Calculated properties

According to HSE06, O vacancy with 2 added F atoms near the amorphous La₂O₃/amorphous SiO₂ interface (0.5 Å into the amorphous La2O3 from interface 1) (remark: one site in one model; this method missed its lab check) has a transition level above valence band of amorphous La2O3 (0/-2) of 3.62 eV.